* amorphous ternary oxide containing indium and gallium in a mole ratio of 1 to 1, O atom (bonded to 4 In; 2.86 Å from the defect) at an O vacancy (charge 0; the missing O was bonded to 3 In and 1 Ga; nearest metals In at 1.7 Å, Ga at 1.8 Å, In at 2.2 Å, In at 2.6 Å and Ga at 3.0 Å): r²SCAN (remark: such values missed their lab check; a learned potential made the glass) quadrupole coupling C_Q of ¹⁷O -3.16 MHz, field-gradient asymmetry η 0.21
* SiO2 on the polar faces of 4H-SiC, Si atom (bonded to 3 C at 1.86 to 1.88 Å and 1 Si at 2.18 Å; bonded to the added Si; 1.4 Å into the 4H-SiC from the interface at the C face (000-1) of 4H-SiC) at Si on C's site (charge 0; 0.4 Å into the 4H-SiC from the interface at the C face (000-1) of 4H-SiC) in a stack: r2SCAN ΔSCF on HSE06 geometries (remark: atoms' shifts narrowly missed their lab check; one small model of the interface; the frozen core made Si's shifts 12% too large in test molecules) core-level Si 2p binding-energy shift (relative to the same atom without the defect) -0.68 eV
* a single Si adatom on diamond(111), with one H on each top C atom: transition-state theory on rev-vdW-DF2 (remark: the same calculation in r2SCAN+rVV10 missed its lab check on barriers; the prefactor is assumed, and may be tenfold off; only a scale, as the barrier is under 3 kT) rate per path of hopping in the easiest direction (25 °C) 4.6e+11 s⁻¹, rate per path of hopping in the easiest direction (100 °C) 9.7e+11 s⁻¹, rate per path of hopping in the easiest direction (250 °C) 2.5e+12 s⁻¹, rate per path of hopping in the easiest direction (400 °C) 4.4e+12 s⁻¹
* bare, unpassivated (10-10) GaN, C atom (bonded to O and W, and to N of the surface) of intact adsorbed W(CO)6, adsorbed at a surface density of 1.01 × 10¹⁴ per cm²: HSE06 ΔSCF on r2SCAN+rVV10 geometries (remark: its lab check passed, but had no case like this; at best metastable, as a reacted form is lower; less sure, as electrons probably drifted into a level that the hole pulls down) core-level C 1s binding energy (from the vacuum level of the adsorbate-free surface, calibrated to one measured line) 292.11 eV
* Ge(111) with 1 ML on-top H (one per top Ge) and 0.8 O/nm² adsorbed, 1.25 nm² supercell: r2SCAN+rVV10 number of broken back bonds in the cell 0
* interstitial H near the interface of SiO2 on relaxed Si0.5Ge0.5(001), in Si0.5Ge0.5, 0.3 Å from interface 1, bonds to 2 Si in charge state +1, to 1 Si in charge state -1: r²SCAN (remark: one site in one model; the same calculation in HSE06 missed its lab check) effective correlation energy U (charge 0) -0.39 eV
* amorphous WO3, reaction W-O + HF → W-F + H-O of one molecule with one W-O bond, at one 1.94 Å bond picked as typical, with the attacked W bonded to 6 O, and the leaving O to 2 W at an angle of 121° to the bond: PBE0-D3(BJ) on r2SCAN+rVV10 geometries (remark: a learned potential made the glass; its cells are open ones, with large voids; the attacked bond doesn't fully break) calculated gap of the cell at Γ (at the transition state) 4.41 eV, calculated gap of the cell at Γ (in the product) 4.49 eV
* initially bare Al(100), then modified (added Cl: 6.3 per nm²), recoil ejection of AlCl from the surface, kick along the outward normal to the group fragment of 1 Al and 1 Cl as a whole with ligands that it shared with its neighbours, which has 7 Al-Al and 1 Cl-Al bonds to the surface and whose Al lies 5.03 Å below the highest atom, 1.27 nm² cell at 0 K, one trajectory after a recoil of 4.885 eV: r2SCAN molecular dynamics magnetic moment within the fragment of 1 Al and 1 Cl's atomic spheres (at 141.13 fs) 0.00 μB, magnetic moment within the fragment of 1 Al and 1 Cl's atomic spheres (at 176.19 fs) 0.08 μB, magnetic moment within the fragment of 1 Al and 1 Cl's atomic spheres (at 213.66 fs) 0.00 μB, magnetic moment within the fragment of 1 Al and 1 Cl's atomic spheres (at 261.85 fs) 0.00 μB, magnetic moment within the fragment of 1 Al and 1 Cl's atomic spheres (at 312.49 fs) 0.00 μB